First-principles data

Task: estimate the rev-vdW-DF2 result for Ru in place of one Al atom 4.2 Å below the Al/Ru-terminated RuAl(110) surface (remark: magnetic, but relaxed without spin).
Answer: Ru height above the topmost atoms of the clean surface -4.22 Å, Ru offset from the lattice site 0.00 Å, nearest Ru–Ru distance for the Ru atom 2.60 Å, nearest-neighbor Ru–Al distance 2.98 Å, Bader effective charge of Ru -0.06 e and greatest distance moved by a host atom 0.07 Å